{"compound": "vapor-phase ligand metathesis of NbHCl4 with SiH4 giving NbH2Cl3 and SiH3Cl", "method": "r2SCAN-D4//ωB97X-D3(BJ)", "remark": "not checked against measurements", "enthalpy of activation at 298 K (singlet pathway, from separated reactants) [kJ mol⁻¹]": 84.5}
{"compound": "gas-phase silylation reaction Al(CH3)3 + Si2Cl6 → Al(SiCl3)(CH3)2 + SiCl3CH3", "method": "PBE0-D3(BJ)//ωB97X-D3(BJ)", "remark": "not checked against measurements", "enthalpy of activation at 298 K (singlet pathway, from separated reactants) [kJ mol⁻¹]": 75.9}
{"compound": "gas-phase Si(CH3)3(N(CH3)2) + PH3 ⟶ CH3Si(CH3)2PH2 + HN(CH3)2", "method": "PW6B95-D3(BJ)//ωB97X-D3(BJ)", "remark": "the same calculation in ωB97M-V missed its lab check on activation energies", "enthalpy of activation at 298 K (singlet pathway, from separated reactants) [kJ mol⁻¹]": 140.2}
{"compound": "the gas-phase protolysis Al(CH3O)(CH3)Cl + CH3OH → Al(CH3O)2Cl + CH4", "method": "ωB97M-V//ωB97X-D3(BJ)", "remark": "this method missed its lab check on activation energies", "enthalpy of activation at 298 K (singlet pathway, from separated reactants) [kJ mol⁻¹]": -12.7}
{"compound": "the gas-phase addition WOF4 + Si2H6 → W(SiH3O)(SiH3)F4", "method": "PW6B95-D3(BJ)//ωB97X-D3(BJ) (ωB97X-V for some structures)", "remark": "not checked against measurements", "enthalpy of activation at 298 K (singlet pathway, from separated reactants) [kJ mol⁻¹]": 146.3}
{"compound": "the gas-phase protolysis B(CH3)3 + CH3C(O)OH → B(CH3)2(OC(CH3)(O)) + CH4", "method": "PBE0-D3(BJ)//ωB97X-D3(BJ)", "remark": "the same calculation in ωB97M-V missed its lab check on activation energies", "enthalpy of activation at 298 K (singlet pathway, from separated reactants) [kJ mol⁻¹]": 16.3}
{"compound": "vapor-phase ligand metathesis of AlHCl2 with SiH4 giving AlH2Cl and SiH3Cl", "method": "ωB97M-V//ωB97X-D3(BJ)", "remark": "not checked against measurements", "enthalpy of activation at 298 K (singlet pathway, from separated reactants) [kJ mol⁻¹]": 76.4}
{"compound": "the gas-phase ligand exchange TaH3Cp2 + AlCl3 → TaH2Cp2Cl + AlHCl2", "method": "r2SCAN-D4//ωB97X-D3(BJ)", "remark": "not checked against measurements; the saddle lies below the separated products", "enthalpy of activation at 298 K (singlet pathway, from separated reactants) [kJ mol⁻¹]": 3.0}
{"compound": "vapor-phase ligand metathesis of HfH(CH3O)3 with SiH4 giving HfH2(CH3O)2 and SiH3OCH3", "method": "CCSD(T)//ωB97X-D3(BJ)", "remark": "not checked against measurements; the saddle lies below the separated products; its basis overbinds saddles with such heavy atoms, so the barrier is probably too low", "enthalpy of activation at 298 K (singlet pathway, from separated reactants) [kJ mol⁻¹]": 43.8}
{"compound": "gas-phase reaction W(CH3O)F5 + CH3OH → W(CH3O)2F4 + HF", "method": "PW6B95-D3(BJ)//ωB97X-D3(BJ)", "remark": "the same calculation in ωB97M-V missed its lab check on activation energies", "enthalpy of activation at 298 K (singlet pathway, from separated reactants) [kJ mol⁻¹]": 51.1}
{"compound": "the gas-phase protolysis MgCp2 + HCOOH → Mg(HCOO)Cp + CpH", "method": "PW6B95-D3(BJ)//ωB97X-D3(BJ)", "remark": "the same calculation in ωB97M-V missed its lab check on activation energies", "enthalpy of activation at 298 K (singlet pathway, from separated reactants) [kJ mol⁻¹]": -17.9}
{"compound": "the gas-phase protolysis SiH3N(CH3)2 + HBr → SiH2BrN(CH3)2 + H2", "method": "PBE0-D3(BJ)//ωB97X-D3(BJ)", "remark": "the same calculation in ωB97M-V missed its lab check on activation energies", "enthalpy of activation at 298 K (singlet pathway, from separated reactants) [kJ mol⁻¹]": 84.6}
{"compound": "the gas-phase protolysis Ti(CH3O)2Cl2 + CH3OH → Ti(CH3O)3Cl + HCl", "method": "PBE0-D3(BJ)//ωB97X-D3(BJ)", "remark": "the same calculation in ωB97M-V missed its lab check on activation energies; the saddle lies below the separated products", "enthalpy of activation at 298 K (singlet pathway, from separated reactants) [kJ mol⁻¹]": 3.9}